DFT results

With HSE06, we obtain for Zr_{Ca} in tetragonal CaRhGe3 (I4mm) (1 in every 5 substituted) a near-Fermi-level density of states (DOS, window half-width ≈ 0.4 eV) of 0.254 states/eV per atom.